Q: What does r2SCAN+rVV10 give for K4ThPu3Se8 (space group R-3m)?
A: The Pu 5f electron count per atom (filled states) is 5.5, the occupied Pu 5f band center relative to the Fermi level is -0.99 eV, the Se 4p electron count per atom (filled states) is 4.7 and the occupied Se 4p band center relative to the Fermi level is -3.53 eV.

Task: estimate the r2SCAN+rVV10 result for Rh(NH3)3Cl3 (rhodium triammine trichloride) (space group P21/m, No. 11).
Answer: Cl 3p electron count per atom (filled states) 5.5 and occupied Cl 3p band centre relative to the VBM -2.11 eV

Task: estimate the r2SCAN+rVV10 result for C20H8Cl2N4O4 (space group P21/c, No. 14).
Answer: C 2p electron count per atom (filled states) 2.5, occupied C 2p band centre relative to the VBM -4.88 eV, H 1s electron count per atom (filled states) 0.7, occupied H 1s band centre relative to the VBM -5.45 eV, O 2p electron count per atom (filled states) 4.6 and occupied O 2p band centre relative to the VBM -3.32 eV

Q: What does r2SCAN meta-GGA give for CoGeOSe (space group Pca21, No. 29)?
A: The O 2p electron count per atom (filled states) is 5.0, the occupied O 2p band centre relative to the VBM is -4.66 eV, the Se 4p electron count per atom (filled states) is 4.7 and the occupied Se 4p band centre relative to the VBM is -3.17 eV.

Q: What does r2SCAN meta-GGA give for HfAgIn2 (space group P4/mmm, No. 123)?
A: The Hf 5d electron count per atom (filled states) is 3.2, the occupied Hf 5d band center relative to the Fermi level is -2.01 eV, the Ag 4d electron count per atom (filled states) is 9.8, the occupied Ag 4d band center relative to the Fermi level is -5.56 eV, the In 5s electron count per atom (filled states) is 1.1 and the occupied In 5s band center relative to the Fermi level is -6.46 eV.

Task: estimate the r2SCAN+rVV10 result for CsLiY2Te4 (space group Cmcm, No. 63).
Answer: Cs 5p electron count per atom (filled states) 6.0, occupied Cs 5p band centre relative to the VBM -7.98 eV, Y 4d electron count per atom (filled states) 1.8, Te 5s electron count per atom (filled states) 1.7, occupied Te 5s band centre relative to the VBM -10.25 eV and Te 5p electron count per atom (filled states) 4.8

Task: estimate the r2SCAN meta-GGA result for Ca2AgSi (space group P21/m).
Answer: Ag 4d electron count per atom (filled states) 9.9, occupied Ag 4d band center relative to the Fermi level -5.16 eV, Si 3p electron count per atom (filled states) 4.1 and occupied Si 3p band center relative to the Fermi level -1.66 eV

Q: What does r2SCAN+U give for Bi2CoMnO6 (space group C2/c, No. 15)?
A: The Bi 6s electron count per atom (filled states) is 1.8, the occupied Bi 6s band centre relative to the VBM is -8.48 eV, the Bi 6p electron count per atom (filled states) is 1.3, the occupied Bi 6p band centre relative to the VBM is -3.85 eV, the Co 3d electron count per atom (filled states) is 7.1 and the occupied Co 3d band centre relative to the VBM is -2.78 eV.

Task: estimate the r2SCAN meta-GGA result for Ca3Pa2ZrN6 (space group C2/m).
Answer: N 2p electron count per atom (filled states) 4.2 and occupied N 2p band center relative to the Fermi level -3.84 eV

Q: What does r2SCAN meta-GGA give for SrFeIO6 (space group P312, No. 149)?
A: The Fe 3d electron count per atom (filled states) is 5.7, the occupied Fe 3d band centre relative to the VBM is -4.11 eV, the I 5p electron count per atom (filled states) is 1.4, the occupied I 5p band centre relative to the VBM is -6.74 eV, the O 2p electron count per atom (filled states) is 5.0 and the occupied O 2p band centre relative to the VBM is -3.06 eV.

Q: What does r2SCAN meta-GGA give for AgWAsO6 (space group P-31c)?
A: The As 4p electron count per atom (filled states) is 1.1, the occupied As 4p band centre relative to the VBM is -6.99 eV, the O 2p electron count per atom (filled states) is 4.9 and the occupied O 2p band centre relative to the VBM is -4.15 eV.

Q: What does r2SCAN meta-GGA give for Sr6ZnRu2O12 (space group C2/m, No. 12)?
A: The Zn 3d electron count per atom (filled states) is 9.9, the occupied Zn 3d band centre relative to the VBM is -4.50 eV, the Ru 4d electron count per atom (filled states) is 5.6, the occupied Ru 4d band centre relative to the VBM is -4.22 eV, the O 2p electron count per atom (filled states) is 5.1 and the occupied O 2p band centre relative to the VBM is -2.37 eV.

Q: What does r2SCAN meta-GGA give for CePt3B (space group P4mm)?
A: The B 2p electron count per atom (filled states) is 2.5 and the occupied B 2p band center relative to the Fermi level is -4.77 eV.

Task: estimate the r2SCAN meta-GGA result for La2Pt4GeAs3 (space group P-4m2).
Answer: La 5d electron count per atom (filled states) 2.1, occupied La 5d band center relative to the Fermi level -2.96 eV, La 4f electron count per atom (filled states) 0.2, occupied La 4f band center relative to the Fermi level -1.99 eV, Pt 5d electron count per atom (filled states) 8.8 and occupied Pt 5d band center relative to the Fermi level -3.82 eV

Task: estimate the r2SCAN meta-GGA result for Ti5Ni6Zn (space group Immm, No. 71).
Answer: Ti 3d electron count per atom (filled states) 3.0, occupied Ti 3d band center relative to the Fermi level -2.44 eV, Ni 3d electron count per atom (filled states) 8.8, occupied Ni 3d band center relative to the Fermi level -2.51 eV, Zn 3d electron count per atom (filled states) 9.9 and occupied Zn 3d band center relative to the Fermi level -7.26 eV

Q: What does r2SCAN meta-GGA give for W2Ru5SiB2 (space group P4/mbm, No. 127)?
A: The B 2p electron count per atom (filled states) is 2.4 and the occupied B 2p band center relative to the Fermi level is -5.24 eV.

Q: What does r2SCAN meta-GGA give for Zn2PdO4 (space group Imma, No. 74)?
A: The Zn 3d electron count per atom (filled states) is 9.9, the occupied Zn 3d band centre relative to the VBM is -5.18 eV, the Pd 4d electron count per atom (filled states) is 7.9, the occupied Pd 4d band centre relative to the VBM is -4.62 eV, the O 2p electron count per atom (filled states) is 5.1 and the occupied O 2p band centre relative to the VBM is -4.01 eV.

Task: estimate the r2SCAN+rVV10 result for NaAgBiCl6 (space group C2/c, No. 15).
Answer: Ag 4d electron count per atom (filled states) 9.5, occupied Ag 4d band centre relative to the VBM -2.96 eV, Bi 6s electron count per atom (filled states) 2.0, occupied Bi 6s band centre relative to the VBM -8.90 eV, Bi 6p electron count per atom (filled states) 1.8 and Cl 3p electron count per atom (filled states) 5.5

Q: What does r2SCAN+U+rVV10 give for CsPb2TiCl8 (space group P-1)?
A: The Cs 5p electron count per atom (filled states) is 6.0, the occupied Cs 5p band centre relative to the VBM is -7.38 eV, the Pb 6s electron count per atom (filled states) is 2.0, the occupied Pb 6s band centre relative to the VBM is -7.08 eV, the Pb 6p electron count per atom (filled states) is 1.2 and the Ti 3d electron count per atom (filled states) is 2.4.

Task: estimate the r2SCAN+rVV10 result for Rb3BS3 (space group P21/c, No. 14).
Answer: Rb 4p electron count per atom (filled states) 6.0, occupied Rb 4p band centre relative to the VBM -10.70 eV, B 2p electron count per atom (filled states) 2.3, S 3p electron count per atom (filled states) 4.9 and occupied S 3p band centre relative to the VBM -1.75 eV

Task: estimate the r2SCAN+rVV10 result for C19H14NOPS (space group P-1, No. 2).
Answer: C 2p electron count per atom (filled states) 2.9, occupied C 2p band centre relative to the VBM -4.31 eV, H 1s electron count per atom (filled states) 0.7, occupied H 1s band centre relative to the VBM -5.38 eV, P 3p electron count per atom (filled states) 1.9 and occupied P 3p band centre relative to the VBM -5.53 eV

Task: estimate the r2SCAN+rVV10 result for Sr2GaSbSe5 (space group Cmc21, No. 36).
Answer: Se 4p electron count per atom (filled states) 4.8 and occupied Se 4p band centre relative to the VBM -2.46 eV

Q: What does r2SCAN meta-GGA give for LaNi2In2 (space group C2/m, No. 12)?
A: The In 5s electron count per atom (filled states) is 1.1, the occupied In 5s band center relative to the Fermi level is -6.14 eV, the In 5p electron count per atom (filled states) is 2.2 and the occupied In 5p band center relative to the Fermi level is -2.82 eV.

Task: estimate the r2SCAN meta-GGA result for Rh4CuIn3 (space group P4/mmm, No. 123).
Answer: In 5p electron count per atom (filled states) 2.0 and occupied In 5p band center relative to the Fermi level -3.81 eV

Task: estimate the r2SCAN+rVV10 result for LaSbOTe2 (space group P4/nmm, No. 129).
Answer: Sb 5p electron count per atom (filled states) 2.7, occupied Sb 5p band center relative to the Fermi level -3.81 eV, O 2p electron count per atom (filled states) 4.7, occupied O 2p band center relative to the Fermi level -3.54 eV, Te 5s electron count per atom (filled states) 1.8 and occupied Te 5s band center relative to the Fermi level -10.97 eV

Q: What does r2SCAN meta-GGA give for Ni9GaAs2 (space group P4/mmm, No. 123)?
A: The As 4s electron count per atom (filled states) is 1.7, the occupied As 4s band center relative to the Fermi level is -12.84 eV, the As 4p electron count per atom (filled states) is 3.7 and the occupied As 4p band center relative to the Fermi level is -5.99 eV.

Task: estimate the r2SCAN meta-GGA result for Ba2SrCaPd (space group P4/mmm, No. 123).
Answer: Ba 5p electron count per atom (filled states) 6.0, occupied Ba 5p band center relative to the Fermi level -14.19 eV, Pd 4d electron count per atom (filled states) 9.7 and occupied Pd 4d band center relative to the Fermi level -2.89 eV

Task: estimate the r2SCAN meta-GGA result for GdNpRu2 (space group P4/mmm, No. 123).
Answer: Gd 5d electron count per atom (filled states) 2.1, occupied Gd 5d band center relative to the Fermi level -2.12 eV, Gd 4f electron count per atom (filled states) 7.0, occupied Gd 4f band center relative to the Fermi level -4.82 eV, Np 6d electron count per atom (filled states) 2.6 and occupied Np 6d band center relative to the Fermi level -2.88 eV

Task: estimate the r2SCAN+rVV10 result for KHgPaCl6 (space group P-31c).
Answer: K 3p electron count per atom (filled states) 6.0, occupied K 3p band centre relative to the VBM -13.35 eV, Hg 5d electron count per atom (filled states) 10, occupied Hg 5d band centre relative to the VBM -4.11 eV, Pa 6d electron count per atom (filled states) 2.5 and Pa 5f electron count per atom (filled states) 1.6

Q: What does r2SCAN+rVV10 give for Pb(NH3)2Br2 (space group C2/m, No. 12)?
A: The Pb 6s electron count per atom (filled states) is 2.0, the occupied Pb 6s band centre relative to the VBM is -6.04 eV, the Pb 6p electron count per atom (filled states) is 1.1, the occupied Pb 6p band centre relative to the VBM is -2.54 eV, the N 2p electron count per atom (filled states) is 4.3 and the occupied N 2p band centre relative to the VBM is -5.12 eV.

Q: What does r2SCAN+rVV10 give for C16H6O8Pb2 (space group C2/m)?
A: The Pb 6s electron count per atom (filled states) is 1.9, the occupied Pb 6s band centre relative to the VBM is -5.73 eV, the Pb 6p electron count per atom (filled states) is 1.0, the occupied Pb 6p band centre relative to the VBM is -3.85 eV, the H 1s electron count per atom (filled states) is 0.7 and the occupied H 1s band centre relative to the VBM is -5.97 eV.

Task: estimate the r2SCAN meta-GGA result for Ca2ZnAsP (space group Cmc21, No. 36).
Answer: P 3p electron count per atom (filled states) 4.9 and occupied P 3p band centre relative to the VBM -2.02 eV